First-principles data

* Ba3TeO6 (P21/c), temperature: 1200, phases: crystal: r2SCAN meta-GGA AIMD crystal volume at 1200 K 17.59 Å^3/atom